Computed values

additional lithium atom in the amorphous Ta$_{3}$N$_{5}$ matrix, q = +1 e, averaged over the simulation cells
functional: DFT (r2SCAN)
remark: not checked against measurements; a learned potential made the glass; a lower path may be missing
barrier to migrate 10 Å from its lowest site: 2.12 eV

bixbyite indium sesquioxide, O-site S (S$_{\mathrm{O}}$), charge +3, spin 1/2, about C1 symmetry, nucleus: O with 4 In at 2.07 to 2.31 Å, 3.26 Å from the atom with the most spin
functional: DD-PBE0 on HSE06 geometries
remark: this charge is never the stable one
isotropic ¹⁷O hyperfine coupling a: -5.40 MHz
axial ¹⁷O hyperfine coupling b (A∥ = a + 2b): -9.65 MHz
quadrupole coupling eQVzz/h of ¹⁷O: -1.85 MHz
net spin on the atom (in its Voronoi cell): 0.056 electrons

HF-induced splitting of Ti(OH)$_{3}$-OTi(OH)$_{3}$ (TiO$_{2}$ model cluster) at its Ti–O bond with H$_{3}$O⁺ as co-reactant under aqueous conditions, explicit solvation by 3 extra waters, 1 molar etchant in preassociated form, bond from metal to entering group formed first
functional: ωB97M-V/SMD//B3LYP-D4
remark: this method missed its lab check; the change with temperature is unreliable; the metal has fewer neighbors than in many solids, so may react far more easily than its film; the metal may hold too few waters; ωB97M-V's barriers on metals are below measured ones; forms with a further bridge, which can be much lower, were left out
Gibbs energy barrier at 80 °C (largest rise from the reactants or any minimum reached first): 53.7 kJ/mol
log10 of the Eyring rate per bond in s⁻¹ (80 °C, 1 mol/L of preassociated etchant): 4.9

free-standing SnO$_{2}$ in the rutile structure (P42/mnm, (101) slab, thickness = 6 cation layers), 27 Å² surface cell with 1 O chemisorbed on each side of the slab in a peroxide configuration
functional: one-shot HSE06 on r2SCAN+rVV10 orbitals and geometries
remark: this method missed its lab check; the k-mesh can miss a band edge
ionisation energy (from the bulk band edge, mean of both faces): 9.52 eV

cubic rocksalt (B1) AlN with 50% gallium substitution on the cation sublattice, zero stress, one Al$_{24}$Ga$_{24}$N$_{48}$ special quasirandom structure (SQS)
functional: DFT (r2SCAN)
remark: the same calculation in r2SCAN+rVV10 missed its lab check
energy relative to the wurtzite phase: 691.3 meV per formula unit

oxygen interstitial in low-density a-InGaZnO$_{4}$ with a density of 5.53 g cm⁻³, charge -2, as an oxide ion, with O bonded to In at 2.12 Å, Ga at 2.16 Å, In at 2.17 Å, In at 2.29 Å
functional: DFT (r2SCAN)
remark: a learned potential made the glass
highest harmonic wavenumber of the defect's atoms, with the host held: 529 cm-1
Bader charge of that O: -1.32 e

Ti_4 on clean AlN(10-10), without surface reaction
functional: rev-vdW-DF2
remark: the same calculation in r2SCAN+rVV10 missed its lab check; the flat form isn't level
energy of the heaped or upright form less the flat-lying form: 1.89 eV

surface-hydroxylated m-ZrO$_{2}$(-111) having 4.5 bridging hydroxyls (OH) per nm² and then taking up 3.0 HF/nm², 1.33 nm² supercell
functional: HSE06//r2SCAN+rVV10
remark: a rebuilt layer, which a real surface needn't reach
highest occupied level of the slab (relative to vacuum): -7.82 eV
lowest unoccupied level of the slab (relative to vacuum): -2.32 eV

hcp Ru (space group P63/mmc), Pt on Ru's site
functional: DFT (r2SCAN)
remark: the same calculation in PBEsol missed its lab check
lowest principal value of the elastic dipole (positive if it expands the crystal): 3.0 eV
middle principal value of the elastic dipole (positive if it expands the crystal): 3.0 eV
highest principal value of the elastic dipole (positive if it expands the crystal): 4.0 eV

the gas-phase dissociative electron attachment e⁻ + PH2(CF3) → PH(CF3)⁻ + H
functional: CCSD(T)//ωB97X-D3(BJ)
remark: not checked against measurements
thermochemical threshold energy at 0 K: 1.43 eV

aqueous conversion of [La(C6H5O7)(H2O)6] (tricapped trigonal prismatic, singlet, ligand bound by 3 carboxyl O, protonated at alcohol O) to [La(C6H5O7)(H2O)6] (tricapped trigonal prismatic, singlet, ligand bound by 1 alcohol OH and 2 carboxyl O, protonated at coordinated alcohol O), ligand, in any protonation state: citrate
functional: ωB97M-V/SMD//B3LYP-D4 with no outer waters
remark: not checked against measurements
standard Gibbs energy change at 25 °C: -7.8 kJ/mol

m-hafnium dioxide, Hf-site Mo (Mo$_{\mathrm{Hf}}$), charge -1, spin 3/2, about C1 symmetry, nucleus: Hf with 7 O at 2.05 to 2.24 Å, 3.16 Å from the atom with the most spin
functional: PBEsol on HSE06 geometries
net spin on the atom (in its Voronoi cell): 0.008 electrons